Simulation summary

Q: What does r2SCAN meta-GGA give for F on O's site in amorphous InGaZnO4 (cooled at 3 K/ps) (at an O site originally bonded to Zn at 1.97 Å, In at 2.10 Å, In at 2.27 Å, In at 2.45 Å) (remark: a learned potential made the glass; not checked against measurements; one site in one model)?
A: The Fermi level, counted upwards from the conduction band minimum, at which the ion takes two electrons and parts into a neutral O vacancy and a distant ion (charge +1) is 0.98 eV.

Task: estimate the HISS result for Cl_O in amorphous Ga-Zn oxide (Ga:Zn = 1:1) (at an O site originally bonded to Ga at 1.79 Å, Zn at 1.90 Å, Zn at 1.95 Å) (remark: a learned potential made the glass; not checked against measurements; one site in one model).
Answer: Fermi level, counted upwards from the conduction band minimum, at which the ion takes two electrons and parts into a neutral O vacancy and a distant ion (charge +1) -0.62 eV

Task: estimate the r2SCAN meta-GGA result for a-InGaZnO (In:Ga:Zn = 1:1:2) with one O atom replaced by F (at an O site originally bonded to Ga at 1.80 Å, Ga at 1.88 Å, Zn at 1.96 Å) (remark: a learned potential made the glass; not checked against measurements; one site in one model).
Answer: Fermi level, counted upwards from the conduction band minimum, at which the ion takes two electrons and parts into a neutral O vacancy and a distant ion (charge +1) 0.46 eV

Q: What does HSE06 (relaxed in HSE06) give for F_O in amorphous In-Ga oxide (In:Ga = 1:1) (mean over sites) (remark: a learned potential made the glass; not checked against measurements; the sites that gave a value needn't be typical)?
A: The Fermi level, counted upwards from the conduction band minimum, at which the ion takes two electrons and parts into a neutral O vacancy and a distant ion (charge +1) is 0.55 eV.